DFT results

Within r2SCAN, substitutional arsenic on the silicon site (As_Si) (site 2 of 3) in WGeSi in No. 42 (1 in 12) is found to have a substitutional energy of 0.98 eV.
Within SCAN+rVV10, the (100) surface of MgY2Cu2 in P4/mbm (11.4 Å film) is found to have an electron work function of 3.29 eV.
KRbCdSiS₄ in No. 23 was studied in mBJ, where its electron effective mass m* equals 0.49 m0.
V₆Mo₂Mn in No. 12 was studied in HSE06, where its calculated band gap equals 0.00 eV.
Within HISS, a slab model of the (010) surface of AgCo₂NiF₈ (about 10 Å thick (on the ordered crystal's own axes), with Cl for the outermost F) (remark: doubtful: this k-mesh is coarse for a metal) is found to have an electron work function of 7.77 eV.
Co₅Ag₃ in No. 156 was studied in LDA, where its mean density of states in a window of roughly ±0.4 eV centred on EF equals 1.032 states/eV per atom, its spin polarization ratio near the Fermi energy equals -62.26 % and its largest local spin magnetic moment μ_spin equals 1.641 μB.
Re substituting for Mo in TaMoFe4 in F-43m (1 in 4) was studied in PBEsol+DMFT, where its largest persistent d-electron local moment in the paramagnet equals 0.930 μB and its max. instantaneous d moment equals 2.032 μB.
Within HISS, substitutional gold on the zinc site (Au_Zn) in ecandrewsite (ZnTiO₃) (1 in 8) is found to have a calculated E_gap (HOMO-LUMO) of 2.837 eV, a total spin moment ms of the cell of 1 μB and a largest local spin magnetic moment μ_spin of 0.605 μB.
the (112̄0) Ti₂InS surface in No. 160 (8.4 Å film) was studied in HSE06 (remark: doubtful: it includes the strain energy of another functional's geometry), where its surface energy σ equals 1.27 J/m².
Ti₇WSn₂C₄P₂ in No. 156 (middle pair) was studied in r2SCAN, where its mean density of states in a window of roughly ±0.4 eV centred on EF equals 0.391 states/eV per atom and its pairwise interaction energy ΔE_int (positive = repulsive) equals 0.008 eV.
Within PET-OMat-S (machine-learned potential), the (110) MgGa₂ surface in No. 139 (8.6 Å film) is found to have a surface energy σ of 0.52 J/m².
Within SevenNet-0+D3(BJ) (machine-learned potential), substitutional scandium on the calcium site (Sc_Ca) (12-fold site) in Ca₂AsH in No. 63 (1 in 16) is found to have a substitutional energy of -0.43 eV.